Calculated properties

scandium-doped zinc blende GaN, 20.8 at.% on the cation sublattice, zero stress, one Ga38Sc10N48 special quasirandom structure (SQS) by r2SCAN+rVV10 => effective coordination number of Ga 4.0, mean bond length of Ga 1.956 Å, effective coordination number of Sc 4.0, mean bond length of Sc 2.067 Å, effective coordination number of N 3.9, mean bond length of N 1.973 Å
gas-phase dissociative electron attachment e⁻ + GaH2(SMe) → GaH(SMe)⁻ + H by r2SCAN-D4//ωB97X-D3(BJ) (remark: not checked against measurements) => thermochemical threshold energy at 0 K 1.63 eV
amorphous SiO2 with a methylated surface, used as a model of SiOCH, having 2.8 Si-CH3 and 1.4 OH per square nanometer, ethanol adsorbed, in-plane cell area 1.45 nm² by optB88-vdW//r2SCAN+rVV10 (remark: not checked against measurements; one patch of a glass that a learned potential made; the slab may have a lower form) => molecular adsorption energy (negative if bound) -0.86 eV
gaseous Mo(O)H, name: hydridooxomolybdenum by ωB97M-V without VV10//ωB97X-D3(BJ) => dipole moment 2.56 D